DFT results

Within BLYP, Pd3Al (space group Pm-3m) (remark: doubtful: it includes the strain energy of another functional's geometry) is found to have a formation energy from the elements of -0.6 eV per atom.

Within DFT-LDA, GePbC (space group I41md) is found to have a formation energy from the elements of 1.0 eV per atom.

Within DFT (PBEsol), TaNb2Al12 (space group Cm) is found to have a formation energy from the elements of -0.2 eV per atom.

Within rev-vdW-DF2, C3N (space group Cmmm) is found to have a formation energy from the elements of 0.0 eV per atom.

Within r2SCAN meta-GGA, Cr3Ir7 (space group C2/m) is found to have a formation energy from the elements of -0.2 eV per atom.

ScRhGeAl4 (space group P4/mmm) was studied in DFT (PBEsol), where its formation energy from the elements equals -0.6 eV per atom.

BaLi4P2 (space group Cmmm) was studied in DFT-LDA, where its formation energy from the elements equals -0.7 eV per atom.

Rh4Fe (space group R-3m) was studied in BEEF-vdW (remark: doubtful: it includes the strain energy of another functional's geometry), where its formation energy from the elements equals 0.0 eV per atom.

Within HSE06 hybrid DFT, CdZrSi2O7 (space group C2) (remark: doubtful: it includes the strain energy of another functional's geometry) is found to have a formation energy from the elements of -2.8 eV per atom.

InBiS2 (space group R-3m) was studied in RPA@r2SCAN, where its formation energy from the elements equals -0.6 eV per atom.

Ti2TaNbCo12 (space group P4/mmm) was studied in WC (remark: doubtful: it includes the strain energy of another functional's geometry), where its formation energy from the elements equals -0.3 eV per atom.

Within MACE-MPA-0 (machine-learned potential), NaTlMnH6 (space group F-43m) (remark: not the ground state) is found to have a formation energy from the elements of 0.1 eV per atom.

MnFe2Pt9 (space group P4/mmm) was studied in MACE-MPA-0 (machine-learned potential) (remark: not the ground state), where its formation energy from the elements equals -0.3 eV per atom.

Within LAK, Sc3As2S (space group P-3m1) is found to have a formation energy from the elements of -1.6 eV per atom.

Within DFT-LDA, Y3Rh2ZnIn3 (space group P-62m) (remark: doubtful: it includes the strain energy of another functional's geometry) is found to have a formation energy from the elements of -0.7 eV per atom.

Within PET-OMat-S (machine-learned potential), Nb7Ti (space group I4/mmm) is found to have a formation energy from the elements of 0.0 eV per atom.

CoAgAl2 (space group Fm-3m) was studied in DFT (PBEsol), where its formation energy from the elements equals -0.2 eV per atom.

ZrTaSe2Te2 (space group P-3m1) was studied in OFR2 (remark: doubtful: it includes the strain energy of another functional's geometry), where its formation energy from the elements equals -0.9 eV per atom.

Ni5AlAs (space group P4/mmm) was studied in LAK, where its formation energy from the elements equals -0.3 eV per atom.

Au2AgSn (space group R3m) was studied in rev-vdW-DF2 (remark: doubtful: it includes the strain energy of another functional's geometry), where its formation energy from the elements equals 0.0 eV per atom.

Within BEEF-vdW, Pb2CdSnS4 (space group P4mm) is found to have a formation energy from the elements of -0.6 eV per atom.

Within HSE06 hybrid DFT, Ta8In (space group I4/mmm) is found to have a formation energy from the elements of 0.0 eV per atom.

Within DFT (PBEsol), MoFeIrGe (space group F-43m) (remark: not the ground state) is found to have a formation energy from the elements of -0.1 eV per atom.

Within r2SCAN meta-GGA, KMoOsO6 (space group P312) is found to have a formation energy from the elements of -1.7 eV per atom.

Within DFT-LDA, Mn2HgGa (space group P4/mmm) (remark: doubtful: it includes the strain energy of another functional's geometry) is found to have a formation energy from the elements of 0.1 eV per atom.

Within r2SCAN meta-GGA, U2Cr3Si (space group P63/mmc) is found to have a formation energy from the elements of 0.1 eV per atom.

CaBAsO5 (space group P3121) was studied in SCAN+rVV10 (remark: doubtful: it includes the strain energy of another functional's geometry), where its formation energy from the elements equals -2.5 eV per atom.

Within OFR2, FeRuN4 (space group P21212) (remark: doubtful: it includes the strain energy of another functional's geometry) is found to have a formation energy from the elements of 0.0 eV per atom.

Within HSE06 hybrid DFT, HgGa2S2Se2 (space group P1) (remark: doubtful: it includes the strain energy of another functional's geometry) is found to have a formation energy from the elements of -0.6 eV per atom.

NaZn4As3 (space group P4/mmm) was studied in MACE-MPA-0 (machine-learned potential), where its formation energy from the elements equals -0.2 eV per atom.

Within r2SCAN+rVV10, YNi3B2 (space group P6/mmm) (remark: doubtful: it includes the strain energy of another functional's geometry) is found to have a formation energy from the elements of -0.5 eV per atom.

Zr2PbB (space group R-3m) was studied in DFT (PBEsol), where its formation energy from the elements equals -0.5 eV per atom.